Simulation summary

[PBE0-D3(BJ)//ωB97X-D3(BJ)] gas-phase dissociation SiMe3Cl → SiMe3 + Cl (remark: not checked against measurements): ΔE_diss(0 K) = 4.95 eV